DFT results

Task: estimate the DFT (r2SCAN) result for tetragonal Ta<sub>2</sub>NbRu<sub>3</sub> (P4/mmm) (at 10 GPa).
Answer: volumetric change -3.754 %

Q: What does GAM give for tetragonal Y<sub>2</sub>ScInP<sub>4</sub> (I-4m2) (remark: doubtful: it includes the strain energy of another functional's geometry)?
A: The heat of formation is -0.56 eV atom⁻¹.

Q: What does r2SCAN+D3(BJ) give for orthorhombic CH<sub>2</sub>ClI (Pna2<sub>1</sub>) (+1% biaxial strain in the (001) plane, other dimensions held)?
A: The mean nearest-neighbor separation is 1.435 Å, the minimum distance from Cl to its nearest neighbors is 1.768 Å and the distance from Cl to its farthest first-shell neighbor is 1.770 Å.

Task: estimate the PET-OMAD-S (machine-learned potential) result for monoclinic La<sub>3</sub>Hg<sub>2</sub>Sn<sub>4</sub> (C2/m).
Answer: heat of formation -0.67 eV atom⁻¹

Task: estimate the PET-OMat-S (machine-learned potential) result for rhombohedral LaCuSTe (R-3m) (remark: without LO-TO splitting).
Answer: ω<sub>max</sub>(Γ) 261 1/cm

Q: What does MVS give for Cu3Al5 (C2/m) (at 4 GPa)?
A: The density of states within about 0.2 eV of the Fermi energy is 0.293 states/eV per atom.

Task: estimate the r2SCAN0 result for rhombohedral Ga<sub>2</sub>Al<sub>2</sub>BP<sub>5</sub> (R3m).
Answer: calculated bandgap 2.58 eV

Task: estimate the MACE-MPA-0 (machine-learned potential) result for tetragonal HfAg<sub>5</sub> (P4/mmm).
Answer: bulk modulus 87 GPa

Task: estimate the optB88-vdW result for orthorhombic Mo<sub>3</sub>VS<sub>8</sub> (Cmcm).
Answer: density of states within about 0.4 eV of the Fermi energy 0.360 states/eV per atom

Task: estimate the DFT (LDA) result for TiNb2Si2C5 (P3m1).
Answer: density of states within about 0.2 eV of the Fermi energy 0.410 states/eV per atom

Q: What does hybrid DFT (HSE06) give for cubic BaCrF<sub>6</sub> (Fm-3m) (spins 120° spiral) (remark: doubtful)?
A: The calculated bandgap is 3.28 eV.

Q: What does MACE-MPA-0 (machine-learned potential) give for BeAg2GeSe4 (Aem2)?
A: The volume per atom is 24.0 Å³ per atom.

Task: estimate the rev-vdW-DF2 result for MnGeO2 (Cmc21) (+2% biaxial strain in the (010) plane).
Answer: maximum spin magnetic moment on a single atom 4.136 Bohr magnetons, E<sub>strained</sub> − E<sub>unstrained</sub> 3.093 meV per atom and average in-plane stress (tensile positive) 1.985 GPa

Q: What does rev-vdW-DF2 give for trigonal TePCl (P3m1)?
A: The volume per atom is 24.7 Å³ per atom.

Task: estimate the DFT (PBEsol) result for tetragonal La<sub>2</sub>Rh<sub>4</sub>FeP<sub>3</sub> (P-4m2).
Answer: heat of formation -1.01 eV atom⁻¹

Q: What does DFT (PBEsol) give for NaCaTlSi (F-43m)?
A: The bulk modulus is 38 GPa.